compound	symmetry	system	functional	remark	result
monoclinic Cu<sub>4</sub>Y<sub>3</sub>Zn<sub>2</sub>	C2/m	(110) surface, d<sub>slab</sub> = 3.9 Å	HSE06 hybrid DFT	doubtful: it includes the strain energy of another functional's geometry	surface formation energy 1.30 J m⁻²
VNi8	I4/mmm	(101) surface, 9.4 Å film	r2SCAN meta-GGA	doubtful	mean nearest-neighbour distance 2.411 Å; geometric slab thickness excluding atomic radii 8.245 Å; separation of the closest pair of atoms 2.386 Å
orthorhombic CaMgP<sub>2</sub>Sr	Cmc2<sub>1</sub>	-	HSE06 hybrid DFT	-	computed band gap 1.84 eV
tetragonal LiF (lithium fluoride)	I4/mmm	-1.6% biaxial strain in the (001) plane	DFT (PBEsol)	-	length of lattice vector a 2.785 Å; lattice parameter c 4.049 Å
epsilon-indium(II) selenide	-	substitutional Cr on the In site (Cr<sub>In</sub>) (site 1 of 2), with 6.25% chromium	vdW-DF-cx	doubtful: the moment doesn't fit the electron count, so bands are partly filled on this k-mesh	total magnetization of the cell 3.109 Bohr magnetons; maximum local spin moment 3.225 Bohr magnetons
tetragonal CuSb<sub>2</sub>U	P4/nmm	(101) surface, d<sub>slab</sub> = 7.8 Å	BEEF-vdW	-	net magnetization 0.65 μB per atom
monoclinic BaGa<sub>2</sub>GeMn	P2/m	substitutional In on the Ga site (In<sub>Ga</sub>), substituted fraction x = 1/12	r2SCAN+SOC	-	energy of substitution 0.39 eV
tetragonal CuGaSi<sub>2</sub>Sr	I-4m2	-	MACE-MPA-0 (machine-learned potential)	-	heat of formation -0.32 eV atom⁻¹
rhombohedral Hf<sub>2</sub>MgPt<sub>4</sub>Zn	R-3m	(10-10) surface, d<sub>slab</sub> = 5.2 Å	HSE06 hybrid DFT	doubtful	near-Fermi-level density of states (DOS, window half-width ≈ 0.2 eV) 0.348 states/eV per atom
trigonal MgSSe<sub>3</sub>Zn<sub>3</sub>	P3m1	(11-20) surface, d<sub>slab</sub> = 6.0 Å	DFT (PBEsol)	-	ionization potential 6.01 eV
rhombohedral BeHgS<sub>4</sub>Zn<sub>2</sub>	R3m	(11-20) surface, d<sub>slab</sub> = 3.8 Å	DFT (PBEsol)	-	ionization potential 6.21 eV
rhombohedral Al<sub>2</sub>As<sub>7</sub>Ga<sub>4</sub>In	R3m	neutral Al antisite on the As site (Al<sub>As</sub>) (site 5 of 7), 42-atom supercell, elemental reference states	PET-OMat-S+D3(BJ) (machine-learned potential)	-	energy of formation 2.35 eV
CuAu-ordered CuInS2	P-4m2	As substituting for In, 1 in 8	r2SCAN+rVV10	-	energy of substitution 2.55 eV
tetragonal AgMgSr<sub>2</sub>	P4/mmm	substitutional Sn on the Mg site (Sn<sub>Mg</sub>), substituted fraction x = 1/8	r2SCAN meta-GGA	-	length of lattice vector a 3.972 Å; lattice parameter c 8.305 Å; mean dopant–neighbour distance over the 14 closest atoms 3.765 Å; change in average atomic volume -0.840 %
rhombohedral CaIrLa<sub>2</sub>	R-3m	(11-20) surface, d<sub>slab</sub> = 6.2 Å	DFT (PBEsol)	-	near-Fermi-level density of states (DOS, window half-width ≈ 0.2 eV) 1.180 states/eV per atom
trigonal GaGeTe<sub>3</sub>	P-31m	-	r2SCAN+D3(BJ)	-	atomic volume 29.9 Å³ per atom
Pb2SeTe	I41/amd	(100) surface, 12.6 Å film	BLYP	-	CBM depth below vacuum 3.25 eV
SnGe6Si9	Pm	Pb substituting for Si (site 1 of 9), 1 in 18	SevenNet-0 (machine-learned potential)	-	energy of substitution 1.34 eV
rhombohedral P<sub>3</sub>Te<sub>4</sub>Y<sub>8</sub>Zn	R-3m	-	r2SCAN-L	-	near-Fermi-level density of states (DOS, window half-width ≈ 0.4 eV) 0.436 states/eV per atom
Co2Te2ClBr	Pmm2	-	DFT-LDA	-	net magnetization 0.00 μB per atom
tetragonal MgPd<sub>5</sub>Zn<sub>2</sub>	I4/mmm	-	PET-OMAD-S (machine-learned potential)	-	atomic volume 14.3 Å³ per atom
tetragonal HfN<sub>4</sub>TiZr<sub>2</sub>	P4mm	(110) surface, d<sub>slab</sub> = 9.0 Å	r2SCAN meta-GGA	-	work function φ 2.00 eV
monoclinic Cu<sub>3</sub>F<sub>4</sub>H<sub>2</sub>O<sub>2</sub>	P2<sub>1</sub>/c	-	DFT (PBEsol)	not the ground state	maximum local spin moment 0.699 Bohr magnetons
tetragonal AlCo<sub>2</sub>Si	P4/mmm	(110) surface, d<sub>slab</sub> = 15.2 Å	r2SCAN meta-GGA	-	near-Fermi-level density of states (DOS, window half-width ≈ 0.2 eV) 0.519 states/eV per atom
tetragonal Ag<sub>2</sub>Al<sub>2</sub>Sr	I4/mmm	-	DFT-LDA	-	near-Fermi-level density of states (DOS, window half-width ≈ 0.2 eV) 0.501 states/eV per atom
monoclinic CuScSe<sub>2</sub>	P2/m	substitutional Br on the Se site (Br<sub>Se</sub>) (next to 2 Cu and 3 Sc), with 25% bromine	DFT (PBEsol)	-	length of lattice vector a 7.005 Å; lattice parameter b 3.832 Å; lattice parameter c 6.626 Å; mean dopant–neighbour distance over the 5 closest atoms 2.947 Å; change in average atomic volume 5.384 %
tetragonal InSn<sub>2</sub>Y<sub>2</sub>	P4/mbm	(100) surface, d<sub>slab</sub> = 3.9 Å	HISS	doubtful	near-Fermi-level density of states (DOS, window half-width ≈ 0.2 eV) 0.678 states/eV per atom
orthorhombic Pb<sub>2</sub>SSe	Pmn2<sub>1</sub>	-	MACE-MPA-0 (machine-learned potential)	-	lowest q = 0 optical phonon frequency ν<sub>opt</sub> (minus sign if imaginary) 24.97 cm-1
KNaLiNiO2	I-4m2	-	PET-OMat-S (machine-learned potential)	-	atomic volume 15.4 Å³ per atom
LaPdSn	Pnma	(001) surface, 11.9 Å film	HSE06 hybrid DFT	-	work function φ 2.97 eV
orthorhombic LaMg<sub>2</sub>Pt	Cmcm	(010) surface, d<sub>slab</sub> = 15.5 Å	r2SCAN meta-GGA	-	near-Fermi-level density of states (DOS, window half-width ≈ 0.2 eV) 0.593 states/eV per atom
Hf<sub>2</sub>SSe<sub>3</sub>	-	substitutional Sb on the Se site (Sb<sub>Se</sub>) (site 1 of 3) in a sheet, substituted fraction x = 1/18	SevenNet-0 (machine-learned potential)	-	energy of substitution 2.00 eV